samarium aluminum oxide (Sm3AlO6) (space group Cmc21) by DFT-r2SCAN (remark: 4f levels left out) → calculated band gap 4.9 eV
huntite-type LaFe3(BO3)4, temperature: 600 by Boltzmann equation in the hybrid HSE06 → avg. phonon linewidth/frequency (600 K, BTE, HSE06) 4.52 %, wave-like tunneling fraction of κL at 600 K from the Boltzmann transport equation with HSE06 36.85 %
La4B2N5 (space group C2/m) by DFT-r2SCAN → 300 K resistivity of 8-nm-wide square nanowires from r2SCAN, corrected for spin-orbit interaction where applicable 54.2 μΩ·cm, τ_Drude (300 K, r2SCAN, SOC-corrected where applicable) 21.6 fs, ρph(77 K) from Ziman's formula (r2SCAN, with any SOC correction) 5.83 μΩ·cm, plasma frequency (r2SCAN, with any SOC correction) 1.98 eV, r2SCAN phonon-limited temperature coefficient of resistivity α at 300 K with any correction for spin-orbit coupling 0.434 % per K, r2SCAN electrical resistivity anisotropy ratio (max/min, including any SOC correction) 8.83
LaMo2O6 (space group P21) by r²SCAN+U → wavenumber of the softest optical phonon 69 cm⁻¹
K3Ta(O2)4 (space group I-42m) by DFT-r2SCAN → incompressibility 38 GPa
CaRuO4 (space group P-1) by DFT-r2SCAN → calculated band gap 1.0 eV
ThSbTe (space group P4/nmm) by DFT-r2SCAN → unscreened plasma frequency ωp from the r²SCAN functional 4.15 eV, 300 K resistivity of 8-nm-wide square nanowires calculated with the r²SCAN functional 40.6 μΩ·cm, r2SCAN electron-phonon resistivity at 77 K in the Ziman approximation 5.96 μΩ·cm, Drude mean free time of electrons at 300 K from the r2SCAN functional 9.7 fs, r2SCAN phonon-limited TCR at 300 K 0.345 % per K, electrical resistivity anisotropy ratio (max/min) 22.65
perovskite HoScO3 by DFT-r2SCAN (remark: 4f moments left out) → magnetic moment 0.0 μ_B/atom
arsenopyrite-type RuSbTe, temperature: 300, mass of: Te, mass: 64.0 by Boltzmann equation in r²SCAN, with Te's mass set to 64 → average lattice thermal conductivity at 300 K (BTE, r2SCAN) with the atomic mass of one element changed 17.10 W/m·K, largest eigenvalue of κ_lat (r2SCAN, phonon BTE, T = 300 K, one element's mass altered) 18.13 W/m·K, smallest principal component of the lattice thermal conductivity tensor at 300 K from the Boltzmann transport equation with r²SCAN and a modified mass for one element 15.73 W/m·K, lattice thermal conductivity anisotropy κ_max/κ_min at 300 K with one element's mass changed (BTE, r2SCAN) 1.15, isotopically pure average lattice thermal conductivity at 300 K (r2SCAN, BTE, one element's mass changed) 18.02 W/m·K, mean phonon Γ/ω at 300 K (r2SCAN BTE, atomic mass of one species altered) 0.26 %
rock-salt ScS, spin-orbit: if heavy by anisotropic Eliashberg theory in r²SCAN → superconducting transition temperature from anisotropic Eliashberg theory in r2SCAN, including any correction for spin-orbit coupling 8.8 K
neodymium aluminum germanide (NdAl2Ge2) (space group P-3m1), (10-13) surface by r²SCAN+rVV10 → specific surface energy 0.9 J/m²
Li2Zn3F8 (space group P4332) by DFT-HSE06 → calculated smallest direct band-gap energy Eg,dir 7.11 eV
chalcopyrite BeGeP2 by DFT-r2SCAN → E_form -0.3 eV per atom
scandium tantalum nitride (Sc3TaN4) (space group Cmmm) by DFT-PBEsol → incompressibility 250 GPa
scandium mercury sulfide (Sc4HgS2) (space group Cmcm), (130) surface by DFT-r2SCAN → work function 3.4 eV
Ti-In compound Ti4In3 (space group P63/m) by DFT-r2SCAN → incompressibility 94 GPa